Compound & Space group & System & Theory & Remark & Result \\
\hline
TaWMoRu & F-43m & (001)-plane biaxial strain: +3%, cell clamped out of plane & MACE-MPA-0 (machine-learned potential) & - & energy difference ΔE with respect to the unstrained lattice 51.51 meV/atom; avg. in-plane stress (+ = tension) 15.95 GPa \\
YFe2Si2 & I4/mmm & (001)-plane biaxial strain: +2%, cell clamped out of plane & DFT-PBEsol & doubtful & energy difference ΔE with respect to the unstrained lattice 11.78 meV/atom \\
GaAlSb2 & P3m1 & uniaxially strained by +1.5% along [11-20], zero transverse strain & DFT-PBEsol & - & energy difference ΔE with respect to the unstrained lattice 1.798 meV/atom; uniaxial stress (tension positive) 1.383 GPa \\
GeSi2O6 & C222 & under uniaxial strain of +0.5% in the [001] direction & DFT-PBE & - & energy difference ΔE with respect to the unstrained lattice 0.079 meV/atom; uniaxial stress (tension positive) 0.383 GPa \\